Computed values

HfO2 (Pca21), vacancy of Hf, net spin 0 μB at charge -2 and 1 μB at charge -3, in a metastable form at charge -3
functional: DD-r2SCAN
remark: a lower electronic state was found; one charge is never the lowest (negative U); one vibration describes it poorly; from an extrapolated curve; such barriers missed their lab check, and real ones can be far lower
classical activation energy for electron capture at charge -2, from the CC diagram: 0.01 eV
E$_{b}$ (Marcus), electron capture, q = -2: 0.03 eV
Marcus-theory energy barrier to hole capture, initial charge -3: 0.16 eV

β-Si$_{3}$N$_{4}$, vacancy-Mg pair ($\mathrm{Va_{N}}$–$\mathrm{Mg_{Si}}$), on N bonded to 3 Si at 1.73 Å on average, magnetization 0 μB per cell at charge -1 and 1 μB per cell at charge -2
functional: r²SCAN
remark: such barriers missed their lab check, and real ones can be far lower
classical activation energy for electron capture at charge -1, from the CC diagram: 0.04 eV
E$_{b}$ (Marcus), electron capture, q = -1: 0.04 eV
Marcus-theory energy barrier to hole capture, initial charge -2: 2.04 eV

alpha-quartz SiO2 (P3221), Fe on Si's site, net spin 5 μB at charge -1 and 4 μB at charge -2
functional: r²SCAN
remark: such barriers missed their lab check, and real ones can be far lower
classical activation energy for electron capture at charge -1, from the CC diagram: 0.21 eV
E$_{b}$ (Marcus), electron capture, q = -1: 0.20 eV

c-Si, N interstitial ($\mathrm{N_{i}}$), spin magnetic moments of 0 and 1 μB in charge states +1 and 0, respectively
functional: HSE06
remark: such barriers missed their lab check, and real ones can be far lower
hole capture barrier E$_{b}$ (classical, CCD, initial charge state q = 0): 0.46 eV
Marcus-theory energy barrier to hole capture, initial charge 0: 0.25 eV

4H-SiC (P63mc), Cd on Si's site, on the hexagonal site of Si, net spin 1 μB at charge -1 and 0 μB at charge -2
functional: HSE06
remark: from an extrapolated curve; such barriers missed their lab check, and real ones can be far lower
hole capture barrier E$_{b}$ (classical, CCD, initial charge state q = -2): 1.26 eV